DFT results

Q: What does DFT-PBEsol give for the (100) surface of TiNi5Cu2 (I4/mmm) (7.2 Å film)?
A: The average DOS within approximately ±0.2 eV of the Fermi level is 0.793 states/eV per atom.

Task: estimate the r2SCAN+rVV10 result for the (11-20) surface of IrRhNi2Al4 (R-3m) (6.2 Å film).
Answer: average DOS within approximately ±0.2 eV of the Fermi level 0.436 states/eV per atom

Q: What does DFT-PBEsol give for the (010) surface of PtPd5 (C2/m) (12.4 Å film)?
A: The average DOS within approximately ±0.2 eV of the Fermi level is 2.177 states/eV per atom.

Task: estimate the hybrid DFT (HSE06) result for BaCu2P2 (P4/nmm).
Answer: average DOS within approximately ±0.2 eV of the Fermi level 0.321 states/eV per atom

Q: What does MS-B86bl give for the (110) surface of Mg2AuSn (P4/mmm) (13.8 Å film)?
A: The average DOS within approximately ±0.2 eV of the Fermi level is 0.346 states/eV per atom.

Q: What does hybrid DFT (HSE06) give for the (110) surface of FePt4Ni4 (I4/mmm) (11.1 Å film) (remark: doubtful: the cells may be in different spin or electronic states, so their differences needn't come from the stated change)?
A: The average DOS within approximately ±0.2 eV of the Fermi level is 0.298 states/eV per atom, the degree of spin polarisation around EF is -21.28 % and the maximum site-projected spin moment is 3.627 μB.

Q: What does DFT (r2SCAN) give for a trigonal IrNi2Sb6(10-10) slab (P-31m) (thickness t = 11.5 Å)?
A: The average DOS within approximately ±0.2 eV of the Fermi level is 0.510 states/eV per atom.

Q: What does SOGGA give for tetragonal V3Mo2Pd (P4/mmm)?
A: The average DOS within approximately ±0.2 eV of the Fermi level is 1.063 states/eV per atom.

Q: What does DFT-PBEsol give for a (001) film of VP4 (about 8 Å thick, with Sb for the outermost P)?
A: The average DOS within approximately ±0.2 eV of the Fermi level is 0.431 states/eV per atom.

Q: What does DFT (LDA) give for tetragonal CaPdAgSi2 (I-4m2)?
A: The average DOS within approximately ±0.2 eV of the Fermi level is 0.449 states/eV per atom.

Task: estimate the WC result for a tetragonal MnNi2Zn(100) slab (I4/mmm) (thickness t = 7.5 Å).
Answer: average DOS within approximately ±0.2 eV of the Fermi level 0.510 states/eV per atom, degree of spin polarisation around EF -22.20 % and maximum site-projected spin moment 4.004 μB

Task: estimate the hybrid DFT (HSE06) result for the (100) surface of Zr6AuAg (I4/mmm) (4.5 Å film).
Answer: average DOS within approximately ±0.2 eV of the Fermi level 0.744 states/eV per atom